Simulation summary

CoAl intermetallic (Pm-3m), cleavage along the (110) plane, interlayer spacing 1.99 Å at the cut, mixed Co/Al termination on both faces
functional: r²SCAN+rVV10 on r²SCAN geometries
remark: not checked against measurements; alternating moments, which are left out, would lower it
unrelaxed work of separation (both surfaces combined): 5.60 J/m2
ideal cleavage strength (rigid separation, estimated at the opening where the r2SCAN stress peaks): 39.1 GPa